Computed values

r2SCAN run on ScRh₄Tl₄ [R3̄m] finished: atomic volume = 19.0 A^3/atom
r2SCAN run on LaCuI₄ [I4₁/a] finished: atomic volume = 35.6 A^3/atom